DFT results

When hexagonal Zr2SbP (No. 194) is calculated with r2SCAN, from the optical spectrum, the plasma energy of the free electrons is 2.52 eV. We ran r²SCAN on L21 Rh2HfAl (remark: the magnetic order is undecided) and found that its net moment is 0.07 μB/atom.